Calculated properties

tetragonal LaC2 [I4/mmm], neutral H interstitial, 24-atom cell, La-rich by PBE → defect formation enthalpy ΔHf 0.4 eV
trigonal Si₂GeSn [P3m1], Va_Sn⁰ defect, 36-atom cell, from the pure elements by PBE → defect formation enthalpy ΔHf 2.5 eV
tetragonal palladium [I4/mmm], Va_Pd⁰ defect, under +1% of biaxial strain in the (001) plane, 27-atom cell, from the pure elements by GFN1-xTB (tight binding) (remark: doubtful: it relaxed to a cell whose proportions differ from the given one's by over 8%) → defect formation enthalpy ΔHf 0.9 eV; vs experiment: Pd (phase not stated): vacancy formation energy = 1.85 eV (monovacancy enthalpy)
alpha-germanium telluride, Va_Ge⁰ defect, 32-atom cell, Te-rich by MACE-MPA-0 (machine-learned potential) → defect formation enthalpy ΔHf 0.0 eV